DFT results

compound & symmetry & case & method & result \\
\hline
SrRhPdBi2 & P21/m & - & r2SCAN+rVV10 & d$_{NN}$(Rh–Bi) 2.66 Å; d$_{NN}$(Pd–Bi) 2.73 Å; d$_{NN}$(Sr–Pd) 3.22 Å \\
MgCuSi & C2/m & - & r2SCAN meta-GGA & average Bader charge of Mg 1.62 e; average Bader charge of Cu -0.79 e; average Bader charge of Si -0.84 e \\
erbium aluminium garnet & Ia$\bar{3}$d & - & r2SCAN meta-GGA & elastic tensor component C$_{11}$ 347 GPa; elastic tensor component C$_{12}$ 118 GPa; elastic tensor component C$_{44}$ 119 GPa \\
NbRhZn & P$\bar{6}$2m & - & r2SCAN meta-GGA & shear modulus μ 61.0 GPa; tensile modulus 166 GPa; Poisson ratio 0.36; D$_{calc}$ 9.63 g cm⁻³; inverse volume compressibility 196 GPa; universal anisotropy index A^U 0.25 \\
CoSc$_8$Zn$_2$ & C2/m & - & r2SCAN meta-GGA & Zn quadrupolar coupling magnitude 12.7 MHz; highest NQR transition frequency for Zn 3.66 MHz \\
LiPb$_2$Te$_4$Y & P2/m & - & r2SCAN+rVV10 & Te 5p electron count per atom (filled states) 4.6; centre of gravity of the occupied Te 5p states with respect to the top of the valence band -2.43 eV \\
Ag2CdSnSe2S2 & C2 & - & r2SCAN+rVV10 & splitting of the top two valence bands 0.01 eV \\
Br$_8$RbTl$_2$U & P2/m & - & r2SCAN+rVV10 & calculated smallest direct gap 0.95 eV; calculated E$_{gap}$ with SO coupling 0.83 eV \\
Pd4AgAl & P4/mmm & - & r2SCAN meta-GGA & heat of formation -0.43 eV atom⁻¹ \\
O$_{24}$P$_6$SnTa$_3$ & R3 & 119Sn Mössbauer spectrum & r2SCAN meta-GGA & Sn Mössbauer isomer shift with respect to CaSnO$_3$ or SnO$_2$ -0.37 mm/s; tin quadrupole splitting Δ -0.07 mm/s; tin electric field gradient (V$_{zz}$) 0.82 ×10²¹ V/m²; Sn-site field-gradient asymmetry parameter 0.00 \\
Mg3Ti2Al18 & Fd-3m & - & r2SCAN meta-GGA & elastic tensor component C$_{11}$ 154 GPa; elastic tensor component C$_{12}$ 53.3 GPa; elastic tensor component C$_{44}$ 59.6 GPa \\
Mg2PdSn & Pmmn & - & r2SCAN meta-GGA & Drude plasma energy ħΩ_p 5.18 eV; RMS Fermi velocity 9.19 ×10⁵ m/s; ρ$_{0λ}$ product 17.7 ×10⁻¹⁶ Ω m²; lowest plasma frequency ω$_p$ 4.12 eV; ħω_p (max) 5.98 eV; best-axis ρλ 13.6 ×10⁻¹⁶ Ω m² \\